Computed values

Formula & System & Theory & Remark & Shortest adsorbate-to-substrate B–Ir bond distance [Å] & Shortest adsorbate-to-substrate H–Ir bond distance [Å] & Longest B-H bond length in the adsorbate [Å] \\
\hline
BH2 on Cl-precovered Ir(111) (7.8 Cl/nm²) & simulation cell of 1.03 nm² in the surface plane & rev-vdW-DF2 & the layer rearranges into a higher form than its reference, and a lower one may exist; an adsorbed state may be short-lived; the search may have missed a lower arrangement of the layer & 2.11 & 1.65 & 1.49 \\